{"formula": "ZnCdS2", "sg": "P3m1, no. 156", "xc": "GLLB-SC", "calculated direct gap Eg,dir [eV]": 2.724}
{"formula": "ZrS2", "sg": "P21/c, no. 14", "case": "(001) face, film 6.2 angstroms in thickness", "xc": "HSE06@PBE", "calculated direct gap Eg,dir [eV]": 2.201}
{"formula": "alpha-GaN", "case": "(10-10) face, film 5.5 angstroms in thickness", "xc": "PBEsol", "calculated direct gap Eg,dir [eV]": 1.993, "measured": "bulk GaN (wurtzite, P63mc): band gap 3.4 eV (at Γ)"}
{"formula": "Zn2CdMgO4", "sg": "P3m1, no. 156", "xc": "HSE06", "calculated direct gap Eg,dir [eV]": 2.001}